Q: What does HSE06+D3(BJ) give for a two-dimensional crystal of ordered PtSe1.4Te0.6 [Cm] (2L) (remark: doubtful: this k-mesh is coarse for a metal)?
A: The ionization energy is 5.35 eV.